## the intermediate in the aqueous cleavage of the Si-O bond of Si(OH)2-O in the ring Si(OH)2O(SiH2O) (a cluster model of strained SiO2) by HF, 3 further explicit waters, etchant at 1 mol/L, associative path; at this point: adduct
B3LYP-D4/C-PCM results
Si–O distance to the leaving group: 1.862 Å
length of the new Si-F bond: 1.690 Å
angle between the newly formed bond and the leaving-group bond: 173 degrees

## HfO2 in Pca21, F on O's site next to a vacancy of O, in its lowest form at each charge
r2SCAN results
remark: not checked against measurements
V_rel (q = +1, EF = VBM): -1.7 Å³
defect relaxation volume in charge state +1 at EF = E_CBM: 0.1 Å³
rate of change of the formation energy with equibiaxial tensile strain in (001), charge +1, Fermi level at the top of the valence band: 10 meV/%
strain derivative of the defect formation energy under uniaxial tension along [100], charge state +1, Fermi level at the VBM: -11 meV/%

## polar orthorhombic (Pca21) ZrO2 with Mg on 3.12% of the cation sites and compensating vacancies on 1.56% of the O sites, (111) film at -3% biaxial strain, one quasi-random Zr31MgO63 cell, uniform polarization reversal with the polar and spacer layers swapping roles
HSE06 on r2SCAN+rVV10 geometries results
calculated bandgap energy (at the transition state): 5.2 eV

## gaseous GaCl2(OPh)⁺, doublet, cation of: dichloro(phenoxo)gallium
ωB97X-D3(BJ) results
minimum center–ligand bond length r(Ga–Cl): 2.067 Å
longest center-to-ligand Ga–Cl distance: 2.081 Å
gallium–oxygen distance: 1.864 Å
angle between two Ga–Cl bonds: 135 degrees
narrowest Cl–Ga–O angle: 111 degrees
max. bond angle Cl-Ga-O: 114 degrees

## InF3 (01-12), reaction InI2* + F* → In vacancy + InFI2(g) at a top In atom (originally bonded to 6 F), surface unit cell of 1.17 nm²
RPBE//r2SCAN+rVV10 results
remark: not checked against measurements; a state may be metastable
etch product desorption energy: 1.67 eV

## gas-phase dissociative ionization e⁻ + Ga(iPr) → Ga + iPr⁺ + 2 e⁻
B2GP-PLYP-D3(BJ)//ωB97X-D3(BJ) results
remark: not checked against measurements
thermodynamic threshold energy at 0 K: 9.59 eV

## amorphous mixed oxide of indium, gallium and zinc in the atomic proportions 2:2:1, Ga atom (with a share of the trapped electrons; neighbours O at 1.83, 1.92 and 1.93 Å; nearest metal In at 2.58 Å; 2.47 Å from the defect) at interstitial H (charge -1; as a hydroxyl; nearest metals Zn at 2.4 Å, Ga at 2.5 Å, In at 2.5 Å, In at 3.0 Å and Ga at 3.2 Å)
HSE06 on r2SCAN geometries results
remark: such values missed their lab check; a learned potential made the glass; it may ionize in a larger cell; metals trap two of the electrons, and in HSE06 such forms are almost never as stable as charge +1; the sign means little, as η is near 1
nuclear quadrupole coupling constant C_Q of ⁷¹Ga: 23.2 MHz
quadrupolar asymmetry parameter ηQ: 0.88

## LaGa2 intermetallic in P6/mmm
r2SCAN + Boltzmann transport with electron-phonon scattering results
remark: this method missed its lab check; the lattice has imaginary phonons at 295 K in one or more functionals; the phonons aren't converged
phonon-limited electrical resistivity along a at 295 K: 41.6 μΩ cm
phonon-limited electrical resistivity along c at 295 K: 88.0 μΩ cm
phonon-limited resistivity 3/Tr(σ) at 295 K: 50.4 μΩ cm
electron mean free path at 295 K, ρλ/ρph: 3.60 nm

## Σ3 (112)[1-10] symmetric tilt CSL boundary in CsCl-type RuAl with Al substituted by W, solute coverage of one atom per 0.87 nm²
PBEsol results
remark: not checked against measurements
Rice-Wang embrittlement energy per solute atom, signed negative for embrittlers and positive for cohesion enhancers, solute at its lowest-energy site on either fracture surface: 0.33 eV

## Y2Zn17 intermetallic in R-3m, r2SCAN-relaxed structure
r2SCAN results
a-axis ρ₀λ figure of merit in the constant-mean-free-path approximation: 19.9 ×10⁻¹⁶ Ω m²
(ρ₀λ)_c, constant mean free path: 18.9 ×10⁻¹⁶ Ω m²
constant-mean-free-path ρλ (harmonic mean over the three principal axes): 19.6 ×10⁻¹⁶ Ω m²

## the gas-phase dissociation AlCl(NMe2)2 → Al(NMe2)2 + Cl
r2SCAN-D4//ωB97X-D3(BJ) results
remark: not checked against measurements
BDE(0 K): 5.13 eV

## amorphous gallium-zinc oxide (2:1 Ga:Zn), Ga atom (neighbours O at 1.81, 1.85, 1.88 and 1.94 Å; nearest metal Ga at 2.79 Å; 4.61 Å from the defect) at an O vacancy holding one H (charge 0; as H on metal; the missing O was bonded to 2 Ga and 1 Zn; nearest metals Zn at 1.9 Å, Ga at 2.0 Å, Ga at 2.5 Å, Ga at 2.7 Å and Ga at 3.2 Å)
r2SCAN results
remark: a learned potential made the glass; this form is never the stable one in HSE06
s-projected atomic spin population (PAW sphere): 0.001 electrons
p-orbital spin population in the atom's PAW sphere: 0.000 electrons
atomic d spin population ρd within the PAW radius: 0.001 electrons

## O vacancy near the monoclinic-ZrO2(001)/amorphous-SiO2 interface, layer: amorphous SiO2, distance from interface 1: 4.9 Å, bonded atoms: 2 Si
r2SCAN results
remark: one site in one model; the same calculation in HSE06 missed its lab check
height of the +2/0 charge-state transition level above the valence band maximum of monoclinic ZrO2: 0.89 eV

## amorphous mixed oxide of indium, gallium and zinc in the atomic proportions 2:1:2, Ga atom (neighbours O at 1.82, 1.86, 1.94 and 2.20 Å; nearest metal Zn at 2.92 Å; 1.7 Å from the defect) at an O vacancy (charge +1; the missing O was bonded to 1 In and 2 Ga; nearest metals Ga at 1.7 Å, Ga at 1.9 Å, In at 2.6 Å, Ga at 3.1 Å and Zn at 3.4 Å)
HSE06 on r2SCAN geometries results
remark: not checked against measurements; a learned potential made the glass; this method's Ga and In couplings were 30 to 70% too small in two measured radicals; the isotropic part lacks core polarization; this form is never the stable one in HSE06
isotropic hyperfine parameter for ⁶⁹Ga: 842 MHz
smallest-magnitude ⁶⁹Ga A-tensor principal value: 798 MHz
intermediate-magnitude principal value of the ⁶⁹Ga hyperfine tensor: 799 MHz
⁶⁹Ga hyperfine tensor eigenvalue of greatest magnitude: 929 MHz

## defect-free O site near the all-amorphous interface of HfO2 on In2O3, 3.7 Å into the amorphous In2O3 from interface 1, total charge +1, reaction: O-H → H on another O, sought towards the channel's middle
HSE06 results
remark: one path at one site in one model; not checked against measurements
forward energy barrier: 0.14 eV
activation energy of the reverse reaction: 0.57 eV
energy of the final state relative to the initial state: -0.43 eV

## a 5-atom Ni cluster on bare WC(0001), ending in W, unreacted with the surface
RPBE results
remark: the same calculation in r2SCAN+rVV10 missed its lab check
energy of the heaped or upright form less the flat-lying form: 1.43 eV